* ReWS3Se (P3m1): r2SCAN+D3(BJ) D_calc 8.110 g cm⁻³, mean nearest-neighbour distance 2.418 angstrom, lattice parameter along the a axis 3.233 angstrom, lattice constant c 24.67 angstrom, mean Re-site bond distance (CN = 6) 2.389 angstrom
* orthorhombic CSi3 (Pmmn): DFT-r2SCAN D_calc 2.701 g cm⁻³, mean nearest-neighbour distance 1.929 angstrom, lattice parameter along the a axis 3.418 angstrom, cell length b 7.000 angstrom, lattice constant c 4.948 angstrom, mean C-site bond distance (CN = 4) 1.952 angstrom